Calculated properties

ordered AuBr0.5I0.5 in P-42_1m, no. 113 by PET-MAD-S 1.6+D3(BJ) (machine-learned potential) (remark: without LO-TO splitting) → highest Γ-point phonon frequency 228 cm⁻¹
L12-ordered CoPt3, ε_biax = -1.5% in the (001) plane by PET-OMat-S (machine-learned potential) (remark: without LO-TO splitting) → highest Γ-point phonon frequency 198 cm⁻¹